{"compound": "cubic intermetallic Ru3Rh", "space_group": "Pm-3m, cubic", "method": "SCAN", "remark": "doubtful", "mixing energy relative to Rh and Ru in the Fm-3m structure [meV/atom]": -5.544}